- an O vacancy near the interface of Al2SiO5 on GaN(0001), 2.4 Å into the amorphous Al2SiO5 from interface 1, the Ga face, (0001), of GaN against Al2SiO5, total charge 0, reaction: Si-Si + H2 → Si-H + H-Si: r2SCAN+rVV10 + transition-state theory with a kT/h prefactor (remark: one path at one site in one model; not checked against measurements) log10 of the reverse-reaction rate per second with zero-point vibrational energy correction, 125 °C -16.2, log10 of the reverse-reaction rate per second with zero-point vibrational energy correction, 400 °C -4.1
- normal Si-O bond close to the Si(001)/HfO₂ interface, 0.1 Å into the Si from interface 2, the lower (001) face of Si against HfO2, total charge 0, reaction: Si-O + H2 → Si-H + H-O: HISS + transition-state theory with a kT/h prefactor (remark: one path at one site in one model; the products have a lower arrangement; not checked against measurements) log10 of the reverse-reaction rate per second with zero-point vibrational energy correction, 125 °C 3.7, log10 of the reverse-reaction rate per second with zero-point vibrational energy correction, 400 °C 7.7
- trivalent silicon center bonded to one Si and two O atoms near the interface in SiO₂-covered Si₀.₇₅Ge₀.₂₅(110) strained to match Si, 1.4 Å into the amorphous SiO2 from interface 1, total charge 0, reaction: Si-F + H2O → Si-OH + HF: HSE06 + transition-state theory with a kT/h prefactor (remark: one path at one site in one model; an end point may not be fully relaxed; not checked against measurements) log10 of the reverse-reaction rate per second with zero-point vibrational energy correction, 125 °C 1.4, log10 of the reverse-reaction rate per second with zero-point vibrational energy correction, 400 °C 6.3
- Si dangling bond with two Si and one O back-bonds near the SiO₂/Si(001) interface (model 3), 0.7 Å into the Si from interface 2, total charge 0, reaction: Si-H + HF → Si-F + H2: r2SCAN+rVV10 + transition-state theory with a kT/h prefactor (remark: one path at one site in one model; an end point may not be fully relaxed; the path dips below its end; the products have a lower arrangement; not checked against measurements) log10 of the reverse-reaction rate per second with zero-point vibrational energy correction, 125 °C -4.9, log10 of the reverse-reaction rate per second with zero-point vibrational energy correction, 400 °C 2.6
- Al₂O₃/Al₀.₂₅Ga₀.₇₅N(0001) interface with a nearby oxygen vacancy, 1.1 Å into the amorphous Al2O3 from interface 1, the Ga face, (0001), of Al0.25Ga0.75N against Al2O3, total charge +2, reaction: H in the O vacancy + H on a nearby anion → the vacancy + H2: HSE06 + transition-state theory with a kT/h prefactor (remark: one path at one site in one model; not checked against measurements) log10 of the reverse-reaction rate per second with zero-point vibrational energy correction, 125 °C 9.9, log10 of the reverse-reaction rate per second with zero-point vibrational energy correction, 400 °C 11.4
- Ga dangling bond back-bonded to three As atoms near the HfO₂/GaAs(110) interface, 1.0 Å into the GaAs from interface 1, the upper (110) face of GaAs against HfO2, total charge +1, reaction: Ga-H + H on an anion → bare Ga + H2: r2SCAN + transition-state theory with a kT/h prefactor (remark: one path at one site in one model; not checked against measurements) log10 of the reverse-reaction rate per second with zero-point vibrational energy correction, 125 °C 9.6, log10 of the reverse-reaction rate per second with zero-point vibrational energy correction, 400 °C 11.2
- N vacancy near the interface of SiO₂ deposited on the polar faces of Al₀.₂₅Ga₀.₇₅N, 0.7 Å into the Al0.25Ga0.75N from interface 2, the N face, (000-1), of Al0.25Ga0.75N against SiO2, total charge +2, reaction: H in the N vacancy → the vacancy + H on a nearby anion: HISS + transition-state theory with a kT/h prefactor (remark: one path at one site in one model; may include a change elsewhere in the stack; the products have a lower arrangement; not checked against measurements) log10 of the reverse-reaction rate per second with zero-point vibrational energy correction, 125 °C -6.4, log10 of the reverse-reaction rate per second with zero-point vibrational energy correction, 400 °C 1.7
- normal As–As bond in the vicinity of the In₀.₅Ga₀.₅As(001)/Al₂O₃ interface (In₀.₅Ga₀.₅As with As termination), 1.2 Å into the In0.5Ga0.5As from interface 1, the upper As-terminated (001) face of In0.5Ga0.5As against Al2O3, total charge 0, reaction: among the atoms of As-As + NH3, a step that breaks As-Al, O-Al and N-H and forms As-H: r2SCAN+rVV10 + transition-state theory with a kT/h prefactor (remark: one path at one site in one model; a more direct path may be much lower; the products have a lower arrangement; not checked against measurements) log10 of the reverse-reaction rate per second with zero-point vibrational energy correction, 125 °C 1.1, log10 of the reverse-reaction rate per second with zero-point vibrational energy correction, 400 °C 6.1